Calculated properties

At the OFR2 level, Cu2SiSe3 [Imm2] shows a theoretical E_gap of 0.00 eV.
At the hybrid DFT (HSE06) level, sodalite-type Sr4Al6O12Te shows a theoretical E_gap of 3.82 eV.
According to BLYP, Cu2MgSiSeTe3 [Cm, #8] has a theoretical E_gap of 0.70 eV.
At the M06-SX level, Al2HfN2 [R-3m, #166] shows a theoretical E_gap of 0.00 eV.
At the hybrid DFT (HSE06) level, SrAg2P4 [I4/mmm] (on the lattice of SrPd2P4) shows a theoretical E_gap of 0.00 eV.
According to hybrid DFT (HSE06), Mn2FeGe3 [Cmmm] has a theoretical E_gap of 0.00 eV.
According to HISS, Na2MnSnI6 [R3, #146] has a theoretical E_gap of 2.88 eV.
According to DFT (PBEsol), Al4AsSb3 [P3m1, #156] (+3% strain along [0001], no Poisson relaxation) has a theoretical E_gap of 0.20 eV.